1. cubic perovskite cesium magnesium trichloride (Pm-3m): SevenNet-0 (machine-learned potential) longitudinal wave velocity of the polycrystalline aggregate 3.980 km s⁻¹, speed of sound (shear waves, polycrystal) 2.212 km s⁻¹, Debye temperature from elastic wave velocities 243.9 K
2. orthorhombic Ag4Al (Cmmm): DFT-PBEsol longitudinal wave velocity of the polycrystalline aggregate 3.802 km s⁻¹, speed of sound (shear waves, polycrystal) 1.552 km s⁻¹, Debye temperature from elastic wave velocities 200.5 K
3. TiNb2Ir9 (P-3m1): DFT-PBEsol longitudinal wave velocity of the polycrystalline aggregate 5.804 km s⁻¹, speed of sound (shear waves, polycrystal) 3.405 km s⁻¹, Debye temperature from elastic wave velocities 461.4 K
4. WTiSiGe3 (Cm): DFT-PBEsol longitudinal wave velocity of the polycrystalline aggregate 6.085 km s⁻¹, speed of sound (shear waves, polycrystal) 3.795 km s⁻¹, Debye temperature from elastic wave velocities 507.0 K
5. TaW2Nb (F-43m): PET-OMAD-S (machine-learned potential) longitudinal wave velocity of the polycrystalline aggregate 4.422 km s⁻¹, speed of sound (shear waves, polycrystal) 2.042 km s⁻¹, Debye temperature from elastic wave velocities 269.0 K
6. cubic Fe4ScTi (F-43m): SevenNet-0 (machine-learned potential) longitudinal wave velocity of the polycrystalline aggregate 5.728 km s⁻¹, speed of sound (shear waves, polycrystal) 2.701 km s⁻¹, Debye temperature from elastic wave velocities 380.3 K
7. cubic MoTaW2 (Fm-3m): SevenNet-0 (machine-learned potential) longitudinal wave velocity of the polycrystalline aggregate 4.387 km s⁻¹, speed of sound (shear waves, polycrystal) 1.420 km s⁻¹, Debye temperature from elastic wave velocities 188.8 K
8. Cu2Al2Se3S (Pm): DFT-PBEsol longitudinal wave velocity of the polycrystalline aggregate 2.420 km s⁻¹, speed of sound (shear waves, polycrystal) 1.310 km s⁻¹, Debye temperature from elastic wave velocities 150.6 K
9. monoclinic AgAuCu2In4Ni2 (Cm): DFT-PBEsol longitudinal wave velocity of the polycrystalline aggregate 4.089 km s⁻¹, speed of sound (shear waves, polycrystal) 2.005 km s⁻¹, Debye temperature from elastic wave velocities 260.2 K
10. rhombohedral AuMnS2 (R-3m): DFT-r2SCAN (remark: doubtful: it relaxed to a cell whose proportions differ from the given one's by over 8%) longitudinal wave velocity of the polycrystalline aggregate 3.712 km s⁻¹, speed of sound (shear waves, polycrystal) 1.451 km s⁻¹, Debye temperature from elastic wave velocities 180.2 K
11. orthorhombic ordered Ba0.5Sr0.5PtGe3 (Amm2): DFT-PBEsol longitudinal wave velocity of the polycrystalline aggregate 4.150 km s⁻¹, speed of sound (shear waves, polycrystal) 2.249 km s⁻¹, Debye temperature from elastic wave velocities 272.2 K
12. orthorhombic CuNiRuTa (Pmmm): DFT-PBEsol longitudinal wave velocity of the polycrystalline aggregate 5.525 km s⁻¹, speed of sound (shear waves, polycrystal) 2.932 km s⁻¹, Debye temperature from elastic wave velocities 414.7 K